Simulation summary

In2SSeTe in Cm, No. 8, freestanding sheet, 3 layers thick
functional: r2SCAN+D3(BJ)
remark: doubtful
work function: 5.19 eV

Ag4Al2La, thin (100)-oriented layer, film thickness ~10 Å, plane indexed on the ordered lattice, Au replacing the outermost Ag atoms
functional: MS-B86bl
work function: 4.07 eV

Hf5Fe4Zn in P4/mmm, (110) surface, 8.8 Å film
functional: HSE06
work function: 4.37 eV

AlNZr2(11-20) surface in R-3m, No. 166, 6.4 Å slab
functional: r2SCAN+rVV10
work function: 3.10 eV

CdSe5Sn4(100) surface in I4/m, No. 87, 4.7 Å slab
functional: PBEsol
remark: doubtful
work function: 4.27 eV

ordered Hf0.5Zr0.5Zn2(100) surface in Immm, No. 71, 6.4 Å slab
functional: HSE06
work function: 4.40 eV

OSc2Zr(10-10) surface in P63/mmc, No. 194, 13.6 Å slab
functional: HSE06
work function: 2.78 eV

Au5Cu4Mg(110) surface in P4/mmm, No. 123, 9.0 Å slab
functional: r2SCAN+SOC
work function: 4.78 eV